DFT results

With r2SCAN shifted to the HSE06 gap, we obtain for KNOF2 (Pnma) an index of refraction for a-polarized light (589 nm) of 1.53, a b-axis refractive index at 589 nm of 1.67 and a c-axis refractive index at 589 nm of 1.66.

Calculations on Hg3UTe2Cl6 (P2_1/c) with r2SCAN+rVV10 shifted to the HSE06 gap yield a refractive index at 589 nm nearly normal to the bc plane of 2.08, an index of refraction at 589 nm for light polarized 6° from the c-axis of 2.16 and a b-axis refractive index at 589 nm of 2.18.

With r2SCAN shifted to the HSE06 gap, we obtain for CaAcAsH2 (Cmcm) an index of refraction for a-polarized light (589 nm) of 3.52, a b-axis refractive index at 589 nm of 3.68 and a c-axis refractive index at 589 nm of 3.45.

With r2SCAN+rVV10 shifted to the HSE06 gap, we obtain for C26H18Cl2N2Pd (P-1) a 589 nm refractive index along an indicatrix axis inclined at 37° to a of 1.69, a refractive index for 589 nm light polarised at an angle of 25° to the b-axis of 2.19 and an index of refraction at 589 nm for light polarized 32° from the c-axis of 2.49.

Calculations on hafnium disulfide (P2_1/m) with r2SCAN shifted to the HSE06 gap yield a 589 nm refractive index along an indicatrix axis inclined at 8° to a of 3.09, a b-axis refractive index at 589 nm of 3.13 and a principal refractive index at 589 nm (axis nearly normal to the ab plane) of 3.44. Experimentally, HfS2 (P-3m1) has a refractive index of 2.49.

Calculations on YAsTe (Pnma) with r2SCAN+rVV10 shifted to the HSE06 gap yield an index of refraction for a-polarized light (589 nm) of 4.68, a b-axis refractive index at 589 nm of 4.87 and a c-axis refractive index at 589 nm of 3.76.

With r2SCAN+rVV10 shifted to the HSE06 gap, we obtain for Rb7H5Se (Cmcm) an index of refraction for a-polarized light (589 nm) of 1.76, a b-axis refractive index at 589 nm of 1.80 and a c-axis refractive index at 589 nm of 1.78.

Calculations on Ba4ScU3O12 (C2/m) with r2SCAN+U shifted to the HSE06 gap yield a 589 nm refractive index along an indicatrix axis inclined at 8° to a of 2.26, a b-axis refractive index at 589 nm of 2.28 and a principal refractive index at 589 nm (axis nearly normal to the ab plane) of 2.66.